Calculated properties

We ran r2SCAN on Ni2LuSi in Cmcm and found that its mass per unit volume is 9.19 g cm⁻³, its energy relative to the most stable decomposition products is 42 meV per atom, its cohesive energy of the solid is 5.28 eV/atom and its electronic density of states at the Fermi level N(EF) is 0.53 per eV per atom. We ran r2SCAN on Sr2SiH in P2_1/m and found that its mass per unit volume is 3.33 g cm⁻³ and its cohesive energy of the solid is 3.08 eV/atom. We ran r2SCAN on Li4Eu3Sb4 in Immm and found that its mass per unit volume is 5.92 g cm⁻³, its energy relative to the most stable decomposition products is -4 meV per atom, its cohesive energy of the solid is 3.14 eV/atom and its electronic density of states at the Fermi level N(EF) is 0.35 per eV per atom. When AlLuCaO4 in C2/m is calculated with r2SCAN, the mass per unit volume is 6.61 g cm⁻³ and the energy relative to the most stable decomposition products is 34 meV per atom. We ran r2SCAN on CdLiP in P-3m1 and found that its mass per unit volume is 4.42 g cm⁻³, its energy relative to the most stable decomposition products is 208 meV per atom and its cohesive energy of the solid is 2.37 eV/atom. When CrLiS2 in I4_1/amd is calculated with r2SCAN+rVV10, the mass per unit volume is 3.32 g cm⁻³, the energy relative to the most stable decomposition products is 126 meV per atom and the cohesive energy of the solid is 4.06 eV/atom. Experiment gives CrLiS2 (ordered NiAs type, P-3m1) a density of 3.26 g/cm³ (X-ray density, X-ray diffraction). When NiAs-type CrTe is calculated with r2SCAN+rVV10, the mass per unit volume is 6.38 g cm⁻³, the energy relative to the most stable decomposition products is 35 meV per atom, the cohesive energy of the solid is 3.49 eV/atom and the electronic density of states at the Fermi level N(EF) is 0.37 per eV per atom. When TiFeO3 in P1 is calculated with r2SCAN+U, the mass per unit volume is 4.76 g cm⁻³ and the energy relative to the most stable decomposition products is 61 meV per atom. Measurements on TiFeO3 (ilmenite, R-3) find a density of 4.7 g/cm³ (from specific gravity). We ran r2SCAN+D4 on CuAuCl4 in Pccm and found that its mass per unit volume is 4.50 g cm⁻³. We ran r2SCAN on Nb3NiS6 in P6_322 and found that its mass per unit volume is 5.04 g cm⁻³, its energy relative to the most stable decomposition products is -11 meV per atom, its cohesive energy of the solid is 5.36 eV/atom and its electronic density of states at the Fermi level N(EF) is 0.37 per eV per atom. Experiment gives Nb3NiS6 (P6322) a density of 5.15 g/cm³ (X-ray). When NiY3Si3 in Imm2 is calculated with r2SCAN, the mass per unit volume is 4.77 g cm⁻³, the cohesive energy of the solid is 5.28 eV/atom and the electronic density of states at the Fermi level N(EF) is 0.63 per eV per atom. When AgTlI4 in C2 is calculated with PBE, the mass per unit volume is 3.42 g cm⁻³, the energy relative to the most stable decomposition products is 41 meV per atom and the cohesive energy of the solid is 1.91 eV/atom.